DFT results

According to r2SCAN, a Ga atom (bonded to 4 O; 3.23 Å from the defect) at interstitial H (charge -1; as H on metal; nearest metals In at 1.9 Å, In at 2.0 Å, Zn at 2.2 Å, Ga at 3.2 Å and Zn at 3.3 Å) in low-density amorphous InGaZnO4 (5.53 g/cm³) (remark: not checked against measurements; a learned potential made the glass; usually not the lowest form at this charge; without the cell's charged background, about 0.2 eV higher per unit of positive charge; with the core hole its sign may differ) has an initial-state Ga 1s core-level binding energy shift relative to the Ga average in the defect-free film of 0.03 eV and an initial-state gallium 1s core-electron binding energy minus that of the same atom without the defect of 0.02 eV.